bare m-HfO₂(1̄11) surface, one impact of a neutral 50 eV Ar atom, 75° from the surface normal, b = 1.67 Å from Hf (0.9 Å below top) and b = 1.94 Å from O (0.4 Å below top), T_slab = 0 K | r2SCAN molecular dynamics (remark: not checked against measurements; one trajectory, not a mean) | number of substrate bonds left broken 0.00